Crystal & Space group & System & Theory & Remark & Work function φ [eV] \\
\hline
Zr6AuAg & I4/mmm & (1 0 0) surface plane, 11.2 Å slab & GAM & - & 3.66 \\
AuSn4 & I41/a & (1 1 0) surface plane, 8.8 Å slab & LDA & - & 4.15 \\
TiNbMoAl & P4mm & (110) surface, 9.2 Å film & HSE06 & - & 4.71 \\
FeIrPt6 & I4/mmm & (1 0 0) surface plane, 9.6 Å slab & r2SCAN & - & 5.46 \\
Ca2RhN2 & I4/mmm & (0 0 1) surface plane, 12.2 Å slab & HSE06 & - & 2.45 \\
Mg2CuNiGe2 & - & thin film exposing the (010) face, ~12 Å slab cut parallel to {001} of the tetragonal parent structure, with In occupying the outermost Mg sites & PBEsol & - & 4.35 \\
Mn2Ga2Sn & P-3m1 & (10-10) surface plane, 11.3 Å slab & SOGGA & - & 4.20 \\
GeC & P-6m2 & (11-20) surface plane, 8.0 Å slab & LDA & - & 5.06 \\
Zr2FeSi2 & P4/mbm & (1 0 0) surface plane, 9.2 Å slab & PBEsol & - & 3.77 \\
La2PdGe2 & C2/m & (0 1 0) surface plane, 6.6 Å slab & HSE06 & - & 3.27 \\
CsSnBi & P63mc & (10-10) surface plane, 7.9 Å slab & optB86b-vdW & - & 3.30 \\
Ti3In & I4/mmm & (1 0 0) surface plane, 8.0 Å slab & LDA & - & 4.19 \\
Na2Fe2OSe2 & I4/mmm & (1 0 0) surface plane, 10.0 Å slab & r2SCAN & - & 3.58 \\
SrMg2Ag2Sn2 & R-3m & (10-10) surface plane, 6.8 Å slab & SCAN+rVV10 & - & 3.92 \\
Fe4Ni & R-3m & (10-11) surface plane, 4.2 Å slab & r2SCAN+rVV10 & - & 4.44 \\
PaCl4 & - & thin film exposing the (001) face, thickness ≈ 8 Å, I substituted for the outermost Cl & PBEsol & doubtful & 4.38 \\
YAg8 & I4/mmm & (101) surface, 7.6 Å film & optB86b-vdW & - & 4.21 \\
Au8CuIn2 & Immm & (0 0 1) surface plane, 17.7 Å slab & r2SCAN & - & 4.56 \\
Sc5GeS5 & - & thin film exposing the (100) face, roughly 11 angstroms thick, using the ordered phase's crystallographic axes, outermost scandium atoms replaced by indium & PBEsol & doubtful & 5.28 \\
BaPt2Al2 & P4/nmm & (1 0 0) surface plane, 6.6 Å slab & HSE06 & - & 3.37 \\
SrIrSi & P4/nmm & (1 0 0) surface plane, 12.2 Å slab & PBEsol & - & 3.17 \\
Zr4CuGa & P4/mcc & (1 0 1) surface plane, 4.1 Å slab & EV93 & - & 3.15 \\
In2Ga4Te5Se & - & As_Te center (site 3 of 5) in a sheet, site fraction 1/15 & r2SCAN+D4 & doubtful & 5.28 \\
CoTeS & P3m1 & two-dimensional structure, number of layers: 2 & LDA & doubtful & 4.65 \\